{"compound": "Mg2Sb2O7", "space_group": "C2/m, No. 12", "method": "HSE06", "lowest optical phonon frequency at Γ (imaginary shown as negative) [cm⁻¹]": 77.21}